Calculated properties

At the DFT-r2SCAN level, Cs2LiPO4 in Cmc21 shows a root-mean-square displacement of cesium atoms along a at 298 K of 0.114 Å, an rms displacement of Cs along the b axis at 298 K of 0.140 Å, an rms vibrational amplitude of cesium in the c direction at 298 K of 0.138 Å, a root-mean-square displacement of lithium atoms along a at 298 K of 0.115 Å, an rms displacement of Li along the b axis at 298 K of 0.136 Å and an rms vibrational amplitude of lithium in the c direction at 298 K of 0.119 Å.